Simulation summary

harmonic transition-state theory on r2SCAN+rVV10//rev-vdW-DF2 run on acac(ads) + N2H4(ads) → Hacac(ads) + NH2NH(ads) on Ru(0001), Hacac: acetylacetone (enol), acac: acetylacetonate (remark: the same calculation in rev-vdW-DF2 missed its lab check on barriers; close to its periodic image, so may depend on the cell's size) finished: log10 of the reverse rate coefficient in s⁻¹ per surface site at 300 °C, for unit coverages of the reacting species = 10.3
r2SCAN on HSE06 geometries run on zinc-blende indium(III) phosphide (space group F-43m), Vac_P–Vac_In pair, charge -1, spin 1/2, about C3v symmetry, nucleus: P with 4 In at 2.53 to 2.58 Å, 2.53 Å from the atom with the most spin, mean of 3 alike (remark: this charge is never the stable one; the isotropic part lacks core polarization) finished: isotropic ³¹P hyperfine coupling constant = 35.5 MHz, ³¹P dipolar HFC A_dip (A∥ = A_iso + 2A_dip) = 10.8 MHz
HSE06 on r2SCAN+rVV10 geometries run on freestanding (100)-oriented HfO2 thin film 6 cation layers thick, cut from the ferroelectric orthorhombic Pca2_1 phase, polar direction c, strained +3% along both in-plane directions, no surface passivation (remark: not checked against measurements; it may have no barrier to the lower form; only metastable; the k-mesh can miss a band edge) finished: ionization energy averaged over both surfaces = 8.13 eV, electron affinity E_vac − EC (avg. of both sides) = 2.55 eV, calculated Eg (counting any surface states) = 5.58 eV
r2SCAN-D4//PBE0-D3(BJ) run on gas-phase reaction GeH3(NEtMe) → GeH3(NHMe) + C2H4 (remark: not checked against measurements) finished: one-step enthalpic barrier at 298 K = 254.6 kJ mol⁻¹
CCSD(T)//ωB97X-D3(BJ) run on the gas-phase dissociative electron attachment e⁻ + LaH2(OH) → LaH(OH)⁻ + H (remark: not checked against measurements) finished: thermochemical reaction threshold ΔE(0 K) = 1.98 eV
PBEsol + transition-state theory with r2SCAN vibrations run on Al adatom on the Al-terminated D0_22 Al3Ta(101) surface, ideal surface with the energetically preferred termination (remark: the same calculation in r2SCAN missed its lab check on pure metals' adatoms; this ideal face wouldn't be stable in equilibrium) finished: log10 of the defect diffusion coefficient in cm²/s at 300 °C perpendicular to [010] = -11.6
DFT (r2SCAN) run on elemental silver (space group Fm-3m), fluorine interstitial migration, path: the lowest for long-range travel (remark: the same calculation in PBEsol missed its lab check) finished: ΔVm (> 0 if the migration barrier rises under compression) = 2.1 Å^3, minimum ∂Em/∂ε_biax over orientations, (111) plane, tensile strain positive = -92 meV/%, dE_m/dε for in-plane biaxial strain, (111) plane (ε > 0 in tension, max. over orientations) = 11 meV/%, strain derivative of the migration barrier for uniaxial stress along [100] (tensile strain positive) = -2 meV/%
ωB97X-D3(BJ) run on transition state for the gas-phase ligand-exchange reaction MoO2Br2 + SiH2Cl2 → MoO2BrCl + SiH2BrCl, singlet pathway finished: Si-Br distance (forming bond) = 2.53 Å, Mayer bond order of the incipient Si···Br bond = 0.60
r2SCAN+rVV10 run on a-SiO2 surface, OH coverage 4.1 nm⁻², reaction O-H* + SiH3(NiPr2) → O-SiH3* + HNiPr2 (first ligand exchange), cell cross-section 1.45 nm² parallel to the surface (remark: this method missed its lab check on barriers; one patch of a glass that a learned potential made; the reference surface relaxed to a lower form) finished: Ea (relative to the adsorbed state) = 0.21 eV, apparent activation energy (TS relative to the separated reactants) = -0.89 eV, backward barrier from the adsorbed products = 0.32 eV, overall barrier height, largest energy difference between any state and a later, higher one, counting desorption = 0.51 eV
transition-state theory with Eckart tunneling on r2SCAN-D4//ωB97X-D3(BJ) run on homogeneous gas-phase protolytic reaction between MoCl5 and HI producing MoCl4I and HCl (remark: the same calculation in ωB97M-V missed its lab check on rates) finished: common logarithm of the high-pressure limiting rate coefficient in cm³ molecule⁻¹ s⁻¹ at 100 °C = -15.7, common logarithm of the high-pressure limiting rate coefficient in cm³ molecule⁻¹ s⁻¹ at 200 °C = -15.3, common logarithm of the high-pressure limiting rate coefficient in cm³ molecule⁻¹ s⁻¹ at 300 °C = -15.0, common logarithm of the high-pressure limiting rate coefficient in cm³ molecule⁻¹ s⁻¹ at 400 °C = -14.7
r2SCAN+rVV10 run on AsH3 on an AlN(0001) slab with NH2 on three out of four top Al atoms and NH3 on the others, molecular adsorption, coverage 1.00 nm⁻² (remark: the slab has an unscreened polarization field) finished: closest-contact distance between adsorbate As and surface N atoms not bonded to each other = 3.31 Å, maximum adsorption-induced As–H bond length change = 0.006 Å
RPBE//rev-vdW-DF2 run on MoF6(g) + 3 HCHO(g) → Mo(s) + 3 CO(g) + 6 HF(g) (remark: this method missed its lab check, putting depositions too far uphill) finished: ΔE_rxn (electronic) = 2.19 eV, reaction free energy at 200 °C with each gas at 1 bar = -1.32 eV, reaction free energy at 300 °C with each gas at 1 bar = -2.02 eV, reaction free energy at 400 °C with each gas at 1 bar = -2.71 eV
scalar-relativistic Hartree-Fock run on isolated neutral Se–Os atom pair, lowest-energy spin-unrestricted solution found (remark: unlike r2SCAN's) finished: net number of unpaired spins at a separation of 1.6 Å = 2, net number of unpaired spins at a separation of 1.8 Å = 4
hybrid DFT (HSE06) run on a regular In-O bond near the interface of amorphous Al2O3 on amorphous In3GaZn2O8, 1.7 Å into the amorphous In3GaZn2O8 from interface 1, total charge 0, reaction: among the atoms of In-O + HF, a step that breaks In-O, Zn-O, O-Al and O-H and forms Ga-F, In-O, In-O and O-H (remark: one path at one site in one model; not checked against measurements) finished: ΔE_rxn = -0.88 eV
harmonic transition-state theory on rev-vdW-DF2 run on decomposition of adsorbed SiI3OC(CH3)(CHC(CH3)(O)) to adsorbed acetylacetonate and adsorbed SiI3 on the silicon-terminated (011) surface of PtSi (indexed with b < a < c), acac: acetylacetonate (remark: this method missed its lab check on barriers; a pose with a barely broken bond is lower; only an estimate, as no saddle converged) finished: log10 of the reverse rate coefficient in s⁻¹ per surface site at 300 °C, for unit coverages of the reacting species = 0.1
rev-vdW-DF2 run on fully strained (unrelaxed in-plane) epitaxial Ta layer on Pt(100) (remark: the same calculation in r2SCAN+rVV10 missed its lab check on wetting) finished: film growth energy per atom for ML 1 with unstrained bulk metal as the reference (negative sign = wetting) = -0.23 eV, energy change per atom on transferring metal from its unstrained bulk to monolayer 2 = -0.33 eV, energy change per atom on transferring metal from its unstrained bulk to monolayer 3 = 0.30 eV, energy per unit area to cover the bare substrate with one monolayer taken from the bulk metal = -0.47 J/m², Eb(1 ML) = (E_slab + N E_atom − EML/slab)/N = 8.49 eV, energy per atom for the first ML to go subsurface, under the outermost substrate layer = -1.83 eV
transition-state theory on HSE06-D3(BJ)//r2SCAN+rVV10 run on native oxide of tungsten, modeled as amorphous WO3 with 4.1 OH per nm², reaction O-H* + MoO2Br2 → O-MoOBr2(OH)*, supercell area 1.46 nm², p_gas = 10 Pa (remark: r2SCAN+rVV10 missed its lab check on sticking probabilities; a lower path may exist; one patch of a glass that a learned potential made; with estimated vibrations) finished: log10 k_fwd (k_fwd in s⁻¹, adsorbed reactant) at 250 °C = 9.1
DFT (r2SCAN) run on ScNi (space group Pm-3m) (remark: not checked against measurements) finished: resistivity–mean free path product, constant-λ approximation = 7.18 ×10⁻¹⁶ Ω m²
B2GP-PLYP-D3(BJ)//ωB97X-D3(BJ) run on MoBr2⁺ + Br + 2e⁻ channel in electron ionization of gaseous MoBr3 (remark: not checked against measurements) finished: thermochemical reaction threshold ΔE(0 K) = 11.74 eV
r2SCAN with semicore states run on amorphous In-Ga-Zn oxide (In:Ga:Zn = 1:3:6), O atom (bonded to 1 Ga and 2 Zn at 1.83 to 2.07 Å), defect-free, quenched sample 4 (remark: such values missed their lab check; a learned potential made the glass) finished: NQCC C_Q for ¹⁷O = -4.06 MHz
rev-vdW-DF2 run on step in which adsorbed CH3 and adsorbed O react to give adsorbed CH2 and adsorbed OH on Rh(211) finished: C–H distance in the transition state, breaking bond = 1.35 Å, transition-state H–O distance for the bond being formed = 1.29 Å, magnitude of the imaginary frequency at the transition state in the rigid-slab approximation = 1446 cm-1, transition-state net Bader charge of the adsorbate = -0.81 e, ZPE difference between transition state and initial state = -0.16 eV
scalar-relativistic Hartree-Fock run on an isolated pair of neutral B and Ne atoms, lowest electronic state found, relative to the separate atoms (remark: not checked against measurements) finished: energy relative to the separated atoms at R = 0.05 Å = 10372.4 eV, energy relative to the separated atoms at R = 0.07 Å = 6651.9 eV, energy relative to the separated atoms at R = 0.1 Å = 3995.5 eV, energy relative to the separated atoms at R = 0.125 Å = 2817.1 eV, energy relative to the separated atoms at R = 0.15 Å = 2070.9 eV, energy relative to the separated atoms at R = 0.2 Å = 1223.1 eV
r2SCAN+rVV10 run on fluorinated β-Ga2O3 (010) surface with an F coverage of 11.6 nm⁻², ligand transfer F* + AlCl(CH3)2 → CH3* + AlFCl(CH3), which hands CH3 to a top Ga atom (originally bonded to 3 F and 2 O; already with 1 CH3 in place of as many F), simulation cell with a 1.37 nm² cross-section parallel to the surface (remark: the surface is metastable, as it has a lower form) finished: Bader charge of the reacting Ga atom at the transition state = 1.60 e, Bader charge of the reacting F atom at the transition state = -0.85 e, Bader charge of the reacting Al atom at the transition state = 2.45 e, Bader charge of the reacting C atom at the transition state = -0.50 e
r2SCAN on r2SCAN+rVV10 geometries run on freestanding (001)-oriented Hf0.5Zr0.5O2 thin film 6 cation layers thick, cut from the ferroelectric orthorhombic Pca2_1 phase, c is the polar axis, cation planes alternate between Hf and Zr, top and bottom surfaces each gain 1 H2O per cell (26 Å²), face names follow the as-cut polarization (remark: not checked against measurements; the film left that phase as it relaxed, and what it became depends on the search) finished: surface excess energy per unit area relative to the parent crystal and gaseous H2O at 0 K, averaged over both sides = 0.518 J/m², ΔE vs. bulk m-phase (P21/c) and free H2O at 0 K = 197.9 meV per cation
ωB97M-V/SMD//B3LYP-D4 with no outer waters run on reaction of [Mn(H2O)6]²⁺ with C3H2O4²⁻ in water to give [Mn(C3H2O4)(H2O)4] and 2 H2O, ligand, in any protonation state: malonate (remark: this method missed its lab check; the method's mean absolute error on like measurements is 8.1 log units) finished: log10 of the complex formation constant at 25 °C = 12.4, standard molar Gibbs energy of reaction at 25 °C = -70.9 kJ mol⁻¹
a collision-limit estimate on r2SCAN-D4//PBE0-D3(BJ) with Lindemann falloff run on gas-phase reaction Al(CH3)2I → Al(CH3)2 + I (remark: not checked against measurements) finished: log k upper limit (base 10, k in s⁻¹) at 300 °C and 100 Pa N2 = -15.9
B2GP-PLYP-D3(BJ)//ωB97X-D3(BJ) run on the gas-phase dissociative electron attachment e⁻ + MoH(CO)4 → Mo(CO)4 + H⁻ (remark: not checked against measurements) finished: thermochemical reaction threshold ΔE(0 K) = 1.00 eV
HSE06 on r2SCAN+rVV10 geometries run on Li/In co-substituted ZnO in the layered hexagonal phase, kept flat, with cation-site fractions of 8.33% and 8.33%, respectively, σ = 0, single SQS configuration, Zn40Li4In4O48 (remark: not checked against measurements) finished: valence-band maximum relative to that of the wurtzite phase, aligned at the anions = 0.06 eV, shift of the conduction band minimum from its wurtzite-phase value, referenced to the anions = 0.13 eV
r2SCAN+rVV10 run on native oxide of molybdenum, modeled as amorphous MoO3 with 4.1 OH per nm², methoxo(methyl)bis(methylcyclopentadienyl)hafnium adsorbed, cell footprint 1.46 nm² (remark: a lower, reacted state exists; an electron probably moves on adsorption; one patch of a glass that a learned potential made) finished: adsorption-induced change in cell dipole moment, positive with the positive end outward = 0.84 e Å, zero-point vibrational energy correction to E_ads = 0.02 eV, entropy of adsorption in the harmonic approximation at 250 °C and 1 bar = -216 J/(mol K)
hybrid DFT (HSE06) run on YAl3N4 (space group Cm), Mo_Al, ordered alloy, Wyckoff position 2a, coordinated by 4 N at an average distance of 1.95 Å (remark: less sure for a partly filled d or f shell; the host's gap may be too narrow) finished: ε(−/0) − Ev = 3.46 eV, Ec − ε(−/0) = 0.28 eV
ωB97M-V//ωB97X-D3(BJ) run on gas-phase dissociation TiCp(OMe)2⁺ → Ti(OMe)2⁺ + Cp (remark: not checked against measurements) finished: D(0 K) = 3.86 eV
ωB97M-V/SMD//B3LYP-D4 with no outer waters run on aqueous [Zn(C2H3N3)(H2O)5]²⁺, octahedral, singlet, ligand bound by 1 ring N, protonated at ring N; ligand, in any protonation state: 1,2,3-triazole finished: Wiberg bond order between zinc and the coordinated ring nitrogen = 0.16, minimum Zn–water Wiberg bond order = 0.10, max Wiberg BO for Zn–aqua bonds = 0.11